Simulation summary

Calculations on zincblende GaAs (uniaxial [111] strain of +2%) with HSE06@PBE yield a computed smallest direct gap of 1.068 eV. Experimentally, unstrained GaAs (sphalerite, F-43m) has a band gap of 1.43 eV (at Γ).

With DFT (LDA), we obtain for Ga4 S1 Se3 [P3m1, #156] a computed band gap of 0.77 eV.

Calculations on O6 Sn1 Sr2 Ta1 [P4/mmm, #123] (under an applied pressure of 5 GPa) with DFT (r2SCAN) yield a volume of 13.1 Å³ per atom.

Calculations on 1T-HfSe2 (under an applied pressure of 4 GPa) with vdW-DF-C09 yield a volume of 22.5 Å³ per atom.